{"compound": "Al3 As3 Ga1 P1", "space_group": "Cm", "system": "(010) surface plane, thickness t = 10.0 Å", "method": "PBE+D3(BJ)", "conduction band minimum below the vacuum level [eV]": 4.45}
{"compound": "Cu2S (copper sulfide)", "system": "(001) film, thickness ~8 Å, Au replacing the outermost Cu atoms", "method": "HSE06", "conduction band minimum below the vacuum level [eV]": 3.20}